formula, case, theory, remark, CBM weight on layer 5 from the bottom [%], CBM weight on layer 6 from the bottom [%]
stack of 6 WSe2 monolayers in AbA CaC AbA BcB AbA BcB order, "stacking notation starts at the bottom, capitals mark anions", HSE06 on r2SCAN+rVV10 geometries, not checked against measurements, 11, 3